{"formula": "substitutional N at the O site in a-InGaZnO with In:Ga:Zn = 1:3:2", "case": "at an O site with original Ga–O bond lengths of 1.85, 1.87 and 1.89 Å, E_F at the CBM, referenced to ½N₂ and ½O₂", "xc": "DD-PBE0", "remark": "a learned potential made the glass; not checked against measurements, and a related check on crystals missed; a single hole may be bound too weakly; one site in one model", "E_form, charge state 0 [eV]": 4.45}
{"formula": "NH on the mixed silicon/titanium-terminated Ti₅Si₃ (0001) surface", "xc": "RPBE//rev-vdW-DF2", "remark": "the same calculation in rev-vdW-DF2 missed its lab check; its magnetic state may differ from rev-vdW-DF2's; the program warned about an electronic state", "E_f (vs. NH₃(g), H₂(g)) [eV]": -1.42}
{"formula": "molecular N₂ at an interstitial site in a-InGaZnO₄ generated with a cooling rate of 270 K/ps", "case": "vs. gas-phase N₂, Fermi level set to the CB edge, site by a void, relaxed structure for q = 0: N₂ molecule, r(N–In) = 2.53 Å at one end, no N–metal bond at the other", "xc": "r2SCAN meta-GGA", "remark": "a learned potential made the glass; not checked against measurements; without dispersion; one site in one model", "E_form, charge state 0 [eV]": 0.23}
{"formula": "cyclo-CH₂CHCHCHCHCH_ads at the Rh(111) surface", "xc": "RPBE//rev-vdW-DF2", "remark": "the same calculation in rev-vdW-DF2 missed its lab check", "E_f (vs. CH₄(g), H₂(g)) [eV]": 6.49}
{"formula": "PH on Pt(111)", "xc": "rev-vdW-DF2", "remark": "this method missed its lab check", "E_f (vs. PH₃(g), H₂(g)) [eV]": -2.33}
{"formula": "Mo(HBr)(NH)Br3 adsorbed on Mo/N-terminated β-Mo2N(001)", "xc": "optB88-vdW//rev-vdW-DF2", "remark": "the same calculation in rev-vdW-DF2 missed its lab check", "formation energy relative to Mo(s), HBr(g), NH₃(g) and H₂(g) [eV]": -6.50}
{"formula": "CH3NC adsorbed on Al/Ir-terminated IrAl(110)", "xc": "optB88-vdW//rev-vdW-DF2", "remark": "the same calculation in rev-vdW-DF2 missed its lab check", "formation energy relative to CH₄(g), NH₃(g) and H₂(g) [eV]": 2.11}
{"formula": "one added water molecule (whole or as two hydroxyls) in amorphous In-Zn oxide (In:Zn = 1:2)", "case": "at a site beside a void where it rests at charge 0 as two hydroxyls, with O bonded to Zn at 2.07 Å, Zn at 2.09 Å, In at 2.19 Å, and O bonded to Zn at 2.17 Å, In at 2.20 Å, Zn at 2.21 Å, Fermi level at the conduction band minimum, against water vapour", "xc": "HSE06 hybrid DFT", "remark": "a learned potential made the glass; not checked against measurements, and a related check on crystals missed; without dispersion; one site in one model", "E_form, charge state 0 [eV]": -0.74}
{"formula": "one added water molecule (whole or as two hydroxyls) in amorphous In-Ga oxide (In:Ga = 3:1)", "case": "mean over sites beside voids, Fermi level at the conduction band minimum, against water vapour", "xc": "DD-PBE0", "remark": "a learned potential made the glass; not checked against measurements, and a related check on crystals missed; without dispersion", "formation energy (charge 0, as two hydroxyls) [eV]": -0.85, "formation energy (charge 0, as a whole molecule) [eV]": -0.21}
{"formula": "adsorbed Ta(HI)(NH)I₂ on ε-TaN(101̄1) (N termination)", "xc": "rev-vdW-DF2", "remark": "this method missed its lab check; some starts fell apart, so it may be short-lived", "formation energy relative to Ta(s), HI(g), NH₃(g) and H₂(g) [eV]": -6.07}
{"formula": "a-In-Ga-O (In:Ga = 2:1) containing an O_i defect", "case": "at a site where it rests at charge 0 as a peroxide ion, with O bonded to In at 2.14 Å, In at 2.15 Å, and O bonded to In at 2.27 Å, In at 2.28 Å, In at 2.63 Å, Fermi level at the conduction band minimum, against ½O2", "xc": "HSE06 hybrid DFT", "remark": "a learned potential made the glass; not checked against measurements, and a related check on crystals missed; one site in one model; includes a lasting rearrangement of the glass", "E_form, charge state 0 [eV]": 0.53}
{"formula": "(CH3)3CNH adsorbed on Mo(110)", "xc": "rev-vdW-DF2", "remark": "this method missed its lab check", "formation energy relative to CH₄(g), NH₃(g) and H₂(g) [eV]": 1.09}